First-principles data

r2SCAN predicts that orthorhombic Cu1 Hf1 In1 S4 (space group Imma, orthorhombic) (T/K = 300) has a phonon thermal conductivity of 3.5 W/m·K, a phonon thermal conductivity of the isotopically pure crystal of 3.5 W/m·K, a phonon thermal conductivity for a grain size of 100 nm of 1.9 W/m·K, a lattice thermal diffusivity αL of 1.9 mm²/s, a CV per unit volume of 1.85 MJ/(m³ K) and a heat-capacity-weighted anharmonic phonon linewidth as a percentage of frequency of 3.5.
r2SCAN+rVV10 predicts that BiNF3 (space group C2/c) has a ΔE_hull of 121 meV atom⁻¹, a cohesive energy of 4.03 eV atom⁻¹, a D_calc of 5.85 g cm⁻³ and a formation energy with SOC of -1.914 eV atom⁻¹.